Calculated properties

According to one-shot HSE06 on r2SCAN+rVV10 orbitals and geometries, a free-standing (001) film of 6 cation layers cut from polar orthorhombic (Pca21) Hf0.5Zr0.5O2 (polar axis c, Hf and Zr in alternate planes, 1×2 cell, with 1 × (O²⁻ added on the positive face and O²⁻ taken off on the negative face) per 53 Å² cell) (remark: not checked against measurements) has an energy of the crystal that it was cut from relative to the bulk monoclinic (P21/c) phase of 66.7 meV per cation.
According to HSE06 on r2SCAN+rVV10 geometries, a free-standing (001) film of 2 cation layers cut from polar orthorhombic (Pca21) ZrO2 (polar axis c, in-plane lattice relaxed, with areas as cut, bare, faces named by its polarization as cut) (remark: not checked against measurements) has an energy of the crystal that it was cut from relative to the bulk monoclinic (P21/c) phase of 62.7 meV per cation.
At the r2SCAN on r2SCAN+rVV10 geometries level, a free-standing (111) film of 5 cation layers cut from polar orthorhombic (Pca21) HfO2 (polar axis c, with 4 HF taken up on each face per 45 Å² cell) (remark: not checked against measurements) shows an energy of the crystal that it was cut from relative to the bulk monoclinic (P21/c) phase of 61.7 meV per cation.